## Ti₂MoNi [P4/mmm]
EAM (force field) results
remark: without LO-TO splitting
ω_max(Γ): 256 cm^-1

## TiNiCu₂ [P2₁/m]
PBEsol results
remark: without LO-TO splitting
ω_max(Γ): 289 cm^-1

## C₂₄F₁₆N₂ [P2₁/c]
SevenNet-l3i5+D3(BJ) (machine-learned potential) results
remark: without LO-TO splitting
ω_max(Γ): 1603 cm^-1

## Zr4HfSiN2 [P-6m2]
PBEsol results
remark: without LO-TO splitting
ω_max(Γ): 515 cm^-1

## ZrTa₂Fe₃ [P4/mmm]
EAM (force field) results
remark: without LO-TO splitting
ω_max(Γ): 248 cm^-1

## Sc5RuPd4 [P4/mmm]
HSE06 results
remark: without LO-TO splitting
ω_max(Γ): 312 cm^-1

## Hf₂ZrPbO₈ [P4̄2m]
PET-OMat-S (machine-learned potential) results
remark: without LO-TO splitting
ω_max(Γ): 667 cm^-1

## Cr₃Au [Pm3̄n]
PET-OMat-S (machine-learned potential) results
remark: without LO-TO splitting
ω_max(Γ): 224 cm^-1

## Pt₄Si₅ [I4/mmm]
MACE-MPA-0 (machine-learned potential) results
remark: doubtful: it relaxed to a cell whose proportions differ from the given one's by over 8%; without LO-TO splitting
ω_max(Γ): 301 cm^-1

## Ti₃NbN [Pm3̄m]
PBEsol results
remark: without LO-TO splitting
ω_max(Γ): 599 cm^-1

## TaNbS₄ [P6̄m2]
rev-vdW-DF2 results
remark: without LO-TO splitting
ω_max(Γ): 397 cm^-1

## NaAlS₂ [R3̄m]
PET-OMat-S (machine-learned potential) results
remark: without LO-TO splitting
ω_max(Γ): 439 cm^-1

## C₁₄H₁₂N₂S₄ [P1̄]
r²SCAN+D3(BJ) results
remark: without LO-TO splitting
ω_max(Γ): 3228 cm^-1

## NbZn2In [P4/mmm]
PET-MAD-S 1.6 (machine-learned potential) results
remark: without LO-TO splitting
ω_max(Γ): 232 cm^-1

## RbCrSe₂O₈ [P3̄]
CHGNet 0.3.0 (machine-learned potential) results
remark: without LO-TO splitting
ω_max(Γ): 848 cm^-1

## TaAgCu [P4/nmm]
PET-OMat-S (machine-learned potential) results
remark: without LO-TO splitting
ω_max(Γ): 204 cm^-1